{"formula": "MgGeF4", "sg": "P1, triclinic", "case": "two-dimensional (2D) nanosheet, 2 layers", "xc": "r2SCAN+rVV10", "average electron effective mass [m_0]": 1.48}
{"formula": "MnCd4Se4Te", "sg": "I-4, tetragonal", "case": "I_Te, 1 in 4", "xc": "HLE16", "remark": "doubtful: the moment doesn't fit the electron count, so bands are partly filled on this k-mesh", "net μ_spin per cell [Bohr magnetons]": 19.25, "largest on-site spin moment [Bohr magnetons]": 4.497}
{"formula": "Na2TlInS4", "sg": "P2/m", "case": "neutral Na vacancy (site 2 of 2), 32-atom cell", "xc": "N12", "net μ_spin per cell [Bohr magnetons]": 0.962, "largest on-site spin moment [Bohr magnetons]": 0.057}
{"formula": "In4PAs2Sb", "sg": "P-42m, tetragonal", "xc": "HISS", "calculated largest E_g near the Fermi energy [eV]": 0.551, "calculated HOMO-LUMO energy gap ΔE_HL [eV]": 0.551}